With HSE, we obtain for Cl substituting for O (next to 1 Ir and 1 W) in NbWIrO9 [P3] (1-in-27 replacement) (remark: doubtful: the cell isn't fully relaxed) a density of states within about 0.4 eV of the Fermi level of 0.104 states/eV per atom.
Calculations on SnGe4S2Te3 [Cm] with GGA-PBEsol yield a lattice constant a of 7.035 Å, a lattice constant b of 4.062 Å and a lattice constant c of 17.05 Å.
Calculations on Ru substituting for Ta in M'-YTaO4 [P2/c] (1 in 4) with GAM yield a net spin moment of the cell of 3 μB and a largest spin moment on one atom of 1.987 μB.
Calculations on Ge substituting for Al (site 2 of 3) in CoAl5 [P-3m1] (1 in 20) with AM05+SOC yield a density of states within about 0.4 eV of the Fermi level of 0.529 states/eV per atom, a net spin moment of the cell of 1.636 μB, a largest spin moment on one atom of 0.459 μB and a largest orbital moment on one atom, in size of 0.016 μB.
Calculations on Ti7Sn4 [C2/m] with GGA-PBEsol yield a density of states within about 0.4 eV of the Fermi level of 1.028 states/eV per atom.
Calculations on a neutral Ru monovacancy in URuGa5 [P4/mmm] (28-atom supercell, referenced to the pure elements) with GGA-PBEsol yield a formation energy of 1.85 eV.
Calculations on the (001) facet of ScFe4Si2 [P42/mnm] (slab thickness = 9.3 Å) with r²SCAN (remark: doubtful) yield a work function of 4.59 eV.
Calculations on Mg6Bi2N [Fm-3m] with GGA-PBEsol yield a volume of 20.3 Å³/atom.